PBEsol ΔSCF on r²SCAN+rVV10 geometries gives a surface Al atom (bonded to F and 4 O, and to O of the adsorbate; 1.8 Å below the adsorbate-free surface's top heavy atom) beside intact adsorbed MeOH on amorphous Al2O3 with 7.2 F per nm² (coverage 0.90 per nm²) (remark: its lab check passed, but had no case like this; one small patch, and a learned potential made the glass; the surface is metastable, as it has a lower form) an Al 2p3/2 binding energy shift relative to the substrate peak of 0.67 eV.

RPBE//rev-vdW-DF2 gives CO adsorbed on a (211) rhodium surface already carrying 5.6 CO per square nanometer (surface cell area 1.07 nm²) (remark: the same calculation in rev-vdW-DF2 missed its lab check on clean surfaces) a binding energy to the surface (negative if bound) of -1.20 eV and an adsorption energy penalty vs. the clean surface (positive = weaker binding) of 0.56 eV.

HSEsol gives the magnesium vacancy (V_Mg) in B1 MgO (ground-state structure at each charge state q) (remark: not checked against measurements) a double acceptor level (−1/−2) above Ev of 1.01 eV, a pressure derivative of the (-1/-2) level position above the valence-band maximum of 12 meV/GPa and a pressure coefficient of the (-1/-2) transition level relative to the conduction band, as depth below the CBM of 52 meV/GPa.

r²SCAN on r²SCAN+rVV10 geometries gives an O atom (bonded to C; O-C 1.13 Å) of intact adsorbed Mo(CO)6 on Mo(110)-(2×1)-O (θ = 1/2, 3-fold hollow sites) (at a coverage of 0.89/nm²) (remark: at best metastable, as a reacted form is lower) an initial-state Bader charge of O (no core hole) of -1.11 e, a final-state partial charge on O from Bader analysis, including the charge of the core hole of -0.72 e and a core-hole-induced increase in the adsorbate's Bader electron count (overestimates CT) of 0.81.